DFT results

With r²SCAN shifted to the HSE06 gap, we obtain for Gd2S3-type Sc2O3 a n(0) of 2.16, an optical dielectric constant of 4.68, a real refractive index (589 nm) of 2.21, a long-wavelength birefringence of 0.072, an optical anisotropy Δn (589 nm) of 0.076 and an Abbe number of 33. Measurements on Sc2O3 (Ia-3) find a refractive index of 1.91 and an electronic permittivity of 4 (square of refractive index).